[r2SCAN] HoZnIn in P63/mmc, (10-12) surface: surface energy σ = 1.01 J/m²
[r2SCAN] Ga2Nb3 (3 1 0) surface in P4/mbm: surface energy σ = 2.40 J/m²
[r2SCAN] La2SnO5 in Pnma, (012) surface: surface energy σ = 1.01 J/m²
[r2SCAN+rVV10] C2SO4F4 (2 1 -2) surface in P21/c: surface energy σ = 0.12 J/m²
[r2SCAN] Ta2ZrC2 (0 1 1) surface in Immm: surface energy σ = 2.73 J/m²
[r2SCAN] Ga3Co4Ge (1 0 4) surface in P4/mmm: surface energy σ = 1.39 J/m²
[r2SCAN] AgY (1 1 0) surface in Pm-3m: surface energy σ = 1.08 J/m²
[r2SCAN] NbBiBa2O6 (10-11) surface in R-3: surface energy σ = 0.61 J/m²
[r2SCAN] CuRhZr (1 0 3) surface in Pnma: surface energy σ = 1.79 J/m²
[r2SCAN] ZrBeSi in P63/mmc, (10-11) surface: surface energy σ = 2.34 J/m²
[r2SCAN] LuPr7Cs24O24 (3 1 -2) surface in Cm: surface energy σ = 0.23 J/m²
[r2SCAN] Ni4CdO8 (01-15) surface in R-3m: surface energy σ = 0.99 J/m²
[r2SCAN] ordered Mg0.25Cd0.75Te (1 1 0) surface in P-43m: surface energy σ = 0.30 J/m²
[r2SCAN] Tl5Ho4 (11-22) surface in P63/mcm: surface energy σ = 0.88 J/m²
[r2SCAN] V2Cd3O8 (1 0 2) surface in Pmc21: surface energy σ = 0.72 J/m²
[r2SCAN] AlLiO2 (1 0 1) surface in P41212 (remark: may be polar): surface energy σ = 1.79 J/m²
[r2SCAN+rVV10] Zn2SiS4 (1 1 0) surface in I-4: surface energy σ = 0.94 J/m²
[r2SCAN+rVV10] Li3AgSn in R3m, (0001) surface: surface energy σ = 0.68 J/m²
[r2SCAN+rVV10] Na3BN2 (0 0 1) surface in P21/c: surface energy σ = 0.65 J/m²
[r2SCAN] GdPd2Ga in Pnma, (100) surface: surface energy σ = 1.36 J/m²
[r2SCAN+rVV10] Cd3(BO3)2 in P-1, (111) surface: surface energy σ = 0.92 J/m²
[r2SCAN] cubic perovskite SrGeO3 (3 1 0) surface: surface energy σ = 1.23 J/m²
[PBEsol] Nb5Te4 in I4/m, (120) surface (remark: perhaps lowered by a distortion): surface energy σ = 0.61 J/m²
[r2SCAN+rVV10] Ba3Bi2MgO9 in P63/mmc, (11-20) surface: surface energy σ = 1.10 J/m²